r2SCAN+rVV10 gives one HCl molecule in OSG (SiCOH) with a Si-CH2-Si to Si-O-Si ratio of 1:3 (Si32C16O48H32 cell) (energetically preferred site in one glass model, centered 2.61 Å from the nearest atom of the unperturbed network, closest approach H–O at 2.00 Å) (remark: not checked against measurements; the glass is a bond-switching model) a solution energy (from the free gas, negative if bound) of -0.47 eV and a zero-point correction to the solution energy of 0.05 eV.

PBEsol on r2SCAN geometries gives the point defect Mn_Si in NiSi (Pnma) (rich limits from the elemental reference phases or the onset of spontaneous vacancy formation, neglecting secondary compound phases) (remark: not checked against measurements) a solution energy (Ni-rich, Mn from bulk Mn) of 0.55 eV and a solution energy (Si-rich, Mn from bulk Mn) of 1.73 eV.

r2SCAN+rVV10 on rescaled r2SCAN geometries gives S at a vacancy trap on the Ir sublattice of IrAl (Pm-3m) (S coordinated by 8 Al and 1 Ir, vacancy formation energy included, S referenced to S2 gas and removed Ir to elemental Ir) (remark: not checked against measurements; the real crystal is probably full of vacancies, unlike this ideal one) a solution energy (without zero-point energy) of 3.10 eV and a solution energy (with zero-point energy from r2SCAN) of 3.12 eV.

r2SCAN on r2SCAN+rVV10 geometries gives one Kr atom in amorphous SiO2 of ordinary density, built by bond switching (at one cell's lowest site, centred 3.2 Å from the nearest atom of the undisturbed glass, closest contact Kr to O 3.24 Å) (remark: not checked against measurements; the glass is a bond-switching model) a solution energy (from the free gas, negative if bound) of -0.04 eV.

PBEsol on r2SCAN geometries predicts that the point defect Mo_i in TiSi2 (Fddd) (remark: not checked against measurements; it pushes an atom of Ti off its site) has a solution energy (against bulk Mo) of 2.91 eV.

RPBE on rescaled r2SCAN geometries gives the point defect P_i in NiAl (Pm-3m) (P at its most stable position, relative to P2 gas) (remark: not checked against measurements) a solution energy (without zero-point energy) of 3.04 eV and a solution energy (with zero-point energy from r2SCAN) of 3.09 eV.

RPBE on r2SCAN geometries predicts that the point defect Al_Ti in Ti2N (P42/mnm) (remark: not checked against measurements) has a solution energy (against bulk Al and bulk Ti) of 1.83 eV.

r2SCAN gives the point defect W_Hf in HfN (Fm-3m) (remark: not checked against measurements) a solution energy (against bulk W and bulk Hf) of 3.70 eV.

RPBE on r2SCAN geometries predicts that the point defect Cu_W in W (Im-3m) (remark: not checked against measurements) has a solution energy (against bulk Cu) of 1.40 eV.

r2SCAN+rVV10 on rescaled r2SCAN geometries gives S at a vacancy trap on the Cu sublattice of CuAl2 (I4/mcm) (5 Al and 1 Cu around S, a single Al shifted from its regular site to one normally occupied by Cu, counting the energy to form the vacancy, S uptake from H2S giving off H2, removed Cu placed in a pure Cu reservoir) (remark: not checked against measurements) a solution energy (without zero-point energy) of 1.08 eV and a solution energy (with zero-point energy from r2SCAN) of 0.99 eV.

optB86b-vdW on r2SCAN geometries predicts that the point defect Al_N in Mo2N (I41/amd) (remark: not checked against measurements; the host's order may not be its lowest; the perfect host can distort, which makes this less sure) has a solution energy (against bulk Al and N2) of 5.68 eV.

r2SCAN+rVV10 predicts that one triplet O2 molecule in hydrogenated amorphous silicon carbonitride (SiCN:H) with 39% H (modelled as Si36N22C28H54) (at one cell's lowest site, centred 2.31 Å from the nearest atom of the undisturbed glass, closest contact O to H 2.39 Å) (remark: not checked against measurements; the glass is a bond-switching model; the search can miss sites where the gas takes an electron or reacts) has a solution energy (from the free gas, negative if bound) of -0.21 eV and a zero-point correction to the solution energy of 0.03 eV.

r2SCAN gives the point defect Zn_N in TiN (Fm-3m) (rich limits from the elemental reference phases or the onset of spontaneous vacancy formation, neglecting secondary compound phases) (remark: not checked against measurements) a solution energy (Ti-rich, Zn from bulk Zn) of 4.41 eV and a solution energy (N-rich, Zn from bulk Zn) of 6.63 eV.

PBE0-D3(BJ) on r2SCAN+rVV10 geometries gives one H2O molecule in amorphous Ta3N5 (at one cell's lowest site, centred 2.25 Å from the nearest atom of the undisturbed glass, closest contact H to N 1.71 Å) (remark: not checked against measurements; a learned potential made the glass; for the intact gas, which may also react with the glass) a solution energy (from the free gas, negative if bound) of -0.50 eV.

PBEsol on r2SCAN geometries predicts that an extra Li atom in amorphous SiOCN with 11% H (charge +1, Fermi level at mid-gap, mean over cells' lowest sites) (remark: not checked against measurements; the glass is a bond-switching model) has a solution energy (against bulk Li) of -1.29 eV and a solution energy (against a free Li atom) of -2.97 eV.

rev-vdW-DF2 on r2SCAN+rVV10 geometries gives one H2 molecule in a-SiBCN containing 8 at.% H (Si28B24N54C8H10 cell) (lowest-energy site in one cell, centered 2.31 Å from the nearest atom of the pristine glass, shortest H–H contact 2.31 Å) (remark: not checked against measurements; the glass is a bond-switching model; for the intact gas, which may also react with the glass) a solution energy (from the free gas, negative if bound) of -0.17 eV.